Computed values

We ran r²SCAN+rVV10 on a nanosheet of Pt₃SSe₂Te₃ (Cm) (1 layer) and found that its E_form is -0.29 eV per atom.